Computed values

* 4H-SiC (P63mc) doped with 7.6×10²⁰ cm⁻³ Mg (1.56% of the Si sublattice), periodic array of neutral dopants, site beside 4 C (quasi-cubic), at the undoped r2SCAN lattice, site symmetry 3m, no spin-orbit coupling: TASK on r2SCAN geometries (remark: not checked against measurements; another form is close in energy, and other methods may prefer it) magnetic moment per impurity atom 2 μB, local magnetic moment of Mg 0.05 μB, magnetic moment on the atoms neighboring Mg 0.69 μB
* SiGe (F-43m) with Cd on 3.12% of the Si sites (7.3×10²⁰ cm⁻³), ordered alloy, periodic array of neutral dopants, at the undoped r2SCAN lattice, no spin-orbit coupling: LAK on r2SCAN geometries (remark: not checked against measurements; its carriers are neither clearly free nor bound) magnetic moment per impurity atom 1.65 μB, local magnetic moment of Cd 0.15 μB, magnetic moment on the atoms neighboring Cd 0.42 μB
* Mg-doped SiGe (F-43m, 3.7×10²⁰ cm⁻³, 1.56% of Ge sites substituted), ordered alloy, periodic array of neutral dopants, at the undoped r2SCAN lattice, no spin-orbit coupling: LAK on r2SCAN geometries (remark: not checked against measurements; its carriers are neither clearly free nor bound) magnetic moment per impurity atom 1.68 μB, local magnetic moment of Mg 0.05 μB, magnetic moment on the atoms neighboring Mg 0.33 μB
* cubic SrTiO3:Mo (Pm-3m) with Mo_Ti on 3.7% of Ti sites, 6.2×10²⁰ cm⁻³, periodic array of neutral dopants, at the undoped r2SCAN lattice, site symmetry 4/mmm, no spin-orbit coupling: DFT (r2SCAN) (remark: not checked against measurements; another form is close in energy, and other methods may prefer it; its carriers are neither clearly free nor bound) magnetic moment per impurity atom 2 μB, local magnetic moment of Mo 1.19 μB, magnetic moment on the atoms neighboring Mo 0.04 μB
* manganese-doped SnO2 (space group P42/mnm) with 4.17% of the tin substituted (1.1×10²¹ dopant atoms/cm³), periodic array of neutral dopants, at the undoped r2SCAN lattice, no spin-orbit coupling: TASK on r2SCAN geometries (remark: not checked against measurements) magnetic moment per impurity atom 3 μB, local magnetic moment of Mn 3.20 μB, magnetic moment on the atoms neighboring Mn -0.31 μB